Calculations on CsIBr (Cm) with r²SCAN+D3(BJ)-ATM+SOC (remark: doubtful) yield a hole effective mass (harmonic mean over directions) of 0.898 m₀.
Calculations on the (11-20) facet of Ni2Co3Fe2 (R3m) (film thickness 3.7 Å) with r2SCAN yield a mean nearest-neighbour (NN) spacing of 2.321 Å, a geometric slab thickness excluding atomic radii of 2.517 Å and a min. internuclear distance of 2.190 Å.
With PBEsol, we obtain for the (11-20) surface of LaInAl (P-6m2) (7.1 Å film) a DOS within ~0.2 eV of EF of 0.890 states/eV per atom.
With GW (G0W0 from r²SCAN), we obtain for B4 MgSe a theoretical largest energy gap near the Fermi level of 4.342 eV and a theoretical E_LUMO − E_HOMO of 4.342 eV. When MgSe (zincblende, F-43m) is measured, the band gap is 4.0 eV.
Calculations on Au (Fm-3m) with EAM (force field) yield a bulk modulus of 146 GPa. When it is measured, the bulk modulus is 167 GPa (fcc, 298 K).
Calculations on the (0 0 1) facet of CuAuSeS3 (P21/m) (film thickness 22.9 Å) with HSE03+SOC (remark: doubtful: it includes the strain energy of another functional's geometry) yield a surface energy σ of 0.2 J/m².
Calculations on Cd6S5Se (C222) with PBEsol yield a bulk modulus of 60 GPa.
Calculations on a substitutional Hg impurity at the In site (Hg(In)) in GaInSe2 (Pmma) (1 in every 8 substituted) with HSE06+D3(BJ) yield a theoretical largest energy gap near the Fermi level of 0.935 eV and a theoretical E_LUMO − E_HOMO of 0.000 eV.
Calculations on a substitutional Hf impurity at the Zr site (Hf(Zr)) in half-Heusler PdZrGe (1 in every 8 substituted) with r2SCAN yield a length of lattice vector a of 6.129 Å, an average of the 4 shortest interatomic distances from the doping site of 2.643 Å and a relative change in volume per atom of -0.200 %.
With r2SCAN, we obtain for neutral Hf on the Al site (Hf(Al)) (site 2 of 3) in Al5Rh6Hf (C2/m) (36-atom supercell) a DOS within ~0.4 eV of EF of 0.413 states/eV per atom.
With PBEsol+D3, we obtain for H3SBr (R3m) (remark: doubtful: it relaxed to a cell whose proportions differ from the given one's by over 8%) a bulk modulus of 27 GPa.
Calculations on a neutral Y self-interstitial (Y(i)) in Au4Pd3Y (C2/m) (32-atom supercell) with rMS-RPBEl (remark: doubtful: a label or description may not fit the structure that was computed) yield a DOS within ~0.4 eV of EF of 0.406 states/eV per atom.
With N12, we obtain for a neutral Sc monovacancy (V(Sc)) in TiSc4As5 (I4/m) (40-atom supercell) a DOS within ~0.4 eV of EF of 0.298 states/eV per atom.
With r2SCAN, we obtain for a substitutional Cd impurity at the Mg site (Cd(Mg)) (next to 9 Mg and 3 Zr) in Zr2Mg3 (R-3m) (x_Cd = 3.7%) a length of lattice vector a of 3.225 Å, a unit-cell edge length c of 38.76 Å, an average of the 12 shortest interatomic distances from the doping site of 3.198 Å and a relative change in volume per atom of -0.296 %.
Calculations on the (10-10) facet of IrRu2Sc3 (P-3m1) (film thickness 7.8 Å) with PET-OMat-S (machine-learned potential) yield a surface energy σ of 2.0 J/m².
With HSE03, we obtain for the (1 1 0) facet of Hf5Te4 (I4/m) (film thickness 7.5 Å) (remark: doubtful: it includes the strain energy of another functional's geometry) a surface energy σ of 0.5 J/m².
Calculations on Zr2TaNb3N2 (Imma) with PBEsol yield a polycrystalline P-wave velocity of 5.755 km s⁻¹, a speed of sound (shear waves, polycrystal) of 2.809 km s⁻¹ and a ΘD (elastic) of 380.9 K.
With HSE06, we obtain for SrPdSi3 (Fmm2) a DOS within ~0.4 eV of EF of 0.257 states/eV per atom.
Calculations on the (0 1 0) facet of Mg3SeTe2 (Cc) (film thickness 6.7 Å) with HSE06 yield an EA of 3.0 eV.
With PET-OMat-S (machine-learned potential), we obtain for AlAgSeS (I212121) an average volume per atom of 23 A^3/atom.
With HSE06, we obtain for the (11-20) facet of SnAuLa (P63mc) (film thickness 4.8 Å) an ionization potential (IP) of 3.7 eV.
Calculations on neutral Au on the Pd site (Au(Pd)) in Au2Pd3Sr (P6/mmm) (36-atom supercell, referenced to the pure elements) with r²SCAN+SOC (remark: doubtful: it includes the strain energy of another functional's geometry) yield an E_form of -0.3 eV.
With rev-vdW-DF2, we obtain for a nanosheet of Ga2TeSe (P63mc) (2L) (remark: doubtful) an ionization potential (IP) of 5.7 eV.
Calculations on the (1 1 0) facet of SnCuAg (F-43m) (film thickness 8.6 Å) with HSE12s (remark: doubtful) yield a workfunction of 4.4 eV.